Formula, Space group, System, Functional, Remark, Surface energy σ [J m⁻²]
(100) Sc2Co2Si surface, "Immm, #71", thickness t = 3.8 Å, DFT-LDA, doubtful: it includes the strain energy of another functional's geometry, 2.01
(100) BaAu4As2 surface, "C2/m, #12", thickness t = 8.0 Å, r2SCAN meta-GGA, -, 0.36